C₁₂H₁₂F₄CuN₂ (space group P1̄) was studied in HSE06+D3(BJ), where its formation energy equals -0.4 eV/atom.
Within DFT (r2SCAN), Ag3RuF7 (space group Cm) (remark: doubtful: it includes the strain energy of another functional's geometry) is found to have a formation energy of -1.5 eV/atom.
Within DFT (PBEsol), MoPt₂Co (space group Cmcm) is found to have a formation energy of -0.2 eV/atom.
Cr₂Ni₂C (space group R3̄m) was studied in DFT (r2SCAN), where its formation energy equals 0.2 eV/atom.
Within hybrid DFT (HSE06), Y2Ag2MgGa2 (space group P-1) (P-1 order) (remark: doubtful: it includes the strain energy of another functional's geometry) is found to have a formation energy of -0.4 eV/atom.
Within DFT (PBEsol), MnIrCoGe (space group F4̄3m) is found to have a formation energy of -0.2 eV/atom.
Within PET-MAD-S 1.6 (machine-learned potential), Ta₄TiPt₃ (space group Cmmm) (remark: doubtful: it relaxed to a cell whose proportions differ from the given one's by over 8%) is found to have a formation energy of -0.5 eV/atom.
Within PET-OMat-S (machine-learned potential), TaPtSi (space group Cmcm) is found to have a formation energy of -0.5 eV/atom.